DFT results

Calculations on a nearest-neighbor Ga_Mg–Ti_Mg pair in rock salt MgO (charge 0, spin 1/2, about C2v symmetry, nucleus: Mg with 6 O at 2.01 to 2.12 Å, 5.0 Å from the atom with the most spin, mean of 2 alike) with r2SCAN on HSE06 geometries (remark: this charge is never the stable one; the isotropic part lacks core polarization) yield an isotropic HFCC of magnesium-25 of 0.80 MHz and an axial component b of the ²⁵Mg hyperfine tensor (A_∥ = A_iso + 2b) of -0.04 MHz.